At the r2SCAN level, a dilute F atom occupying a C lattice site in trigonal dimolybdenum carbide (Mo$_2$C) in No. 162 (remark: with a chemical potential of -0.34 eV for the replaced atom) shows an E$_{sol}$ relative to the pure solute element of 0.60 eV.

At the r2SCAN level, a dilute C solute on S's site in V5S4 in I4/m (remark: with a chemical potential of -2.64 eV for the replaced atom) shows an E$_{sol}$ relative to the pure solute element of 0.04 eV.

At the r2SCAN level, Mn as a dilute alloying solute in orthorhombic Sn$_2$Au in No. 61 (remark: it replaces Au; with a chemical potential of -0.29 eV for the replaced atom) shows an E$_{sol}$ relative to the pure solute element of 0.43 eV.

According to r2SCAN, La as a dilute alloying solute in bcc tungsten (remark: it replaces W) has an E$_{sol}$ relative to the pure solute element of 4.55 eV, a ΔH$_{sol}$ at saturation of 4.55 eV, a ΔV on adding the solute of 7.5 Å³ per solute atom and a vacancy–solute binding energy at the most strongly binding neighbor site of 1.87 eV.

At the r2SCAN level, Mg as a dilute alloying solute in L10 iron platinum (remark: it replaces Fe; with a chemical potential of -0.43 eV for the replaced atom) shows an E$_{sol}$ relative to the pure solute element of -1.30 eV.

At the r2SCAN level, Ru as a dilute alloying solute in orthorhombic dinickel silicide (remark: it replaces Ni; with a chemical potential of -0.64 eV for the replaced atom) shows an E$_{sol}$ relative to the pure solute element of -0.58 eV.

At the r2SCAN level, Ge as a dilute alloying solute in tetragonal CuZr$_2$ (remark: it replaces Cu; with a chemical potential of -0.38 eV for the replaced atom) shows an E$_{sol}$ relative to the pure solute element of -1.35 eV.

At the r2SCAN level, Pt as a dilute alloying solute in orthorhombic Ga$_6$Fe$_6$Mn in No. 71 (remark: it replaces Fe; with a chemical potential of -0.17 eV for the replaced atom) shows an E$_{sol}$ relative to the pure solute element of -0.68 eV.

At the r2SCAN level, Co as a dilute alloying solute in GaV$_2$C MAX phase (remark: it replaces Ga; with a chemical potential of -0.66 eV for the replaced atom) shows an E$_{sol}$ relative to the pure solute element of 0.36 eV.

At the r2SCAN level, Mn as a dilute alloying solute in tetragonal titanium trialuminide (TiAl$_3$) in No. 139 (remark: it replaces Ti; with a chemical potential of -1.75 eV for the replaced atom) shows an E$_{sol}$ relative to the pure solute element of -0.58 eV.

According to r2SCAN, Cu as a dilute alloying solute in orthorhombic Cr$_2$VC in No. 63 (remark: it replaces V; with a chemical potential of -1.2 eV for the replaced atom) has an E$_{sol}$ relative to the pure solute element of 0.70 eV.

At the r2SCAN level, a dilute Cu solute in Ba4Rh3NbO12 in R-3m (remark: it replaces Rh; with a chemical potential of -1.62 eV for the replaced atom) shows an E$_{sol}$ relative to the pure solute element of -0.45 eV.

At the r2SCAN level, Cr as a dilute alloying solute in orthorhombic copper germanium selenide (remark: it replaces Ge; with a chemical potential of 0.0 eV for the replaced atom) shows an E$_{sol}$ relative to the pure solute element of -0.64 eV.

At the r2SCAN level, a dilute Ta atom occupying a W lattice site in trigonal ditungsten carbide (W$_2$C) in No. 162 (remark: with a chemical potential of 0.0 eV for the replaced atom) shows an E$_{sol}$ relative to the pure solute element of -1.17 eV.

At the r2SCAN level, Cu as a dilute alloying solute in tetragonal Nb$_3$B$_2$ in No. 127 (remark: it replaces B; with a chemical potential of -1.78 eV for the replaced atom) shows an E$_{sol}$ relative to the pure solute element of 0.99 eV.

According to r2SCAN, a dilute Al solute in SrMg4Sn2 in P42/mnm (remark: it replaces Sn; with a chemical potential of -0.78 eV for the replaced atom) has an E$_{sol}$ relative to the pure solute element of 0.28 eV.